compound, symmetry, case, theory, remark, result
NiAl2, C2/m, "(100) surface, 12.8 Å film", r2SCAN, doubtful, electronic density of states near the Fermi level (within about 0.2 eV) 0.505 states/eV per atom
Nb6Mo, "C2/m, No. 12", "(100) slab, 5.1 Å thin film", r2SCAN, -, surface energy σ 2.53 J/m2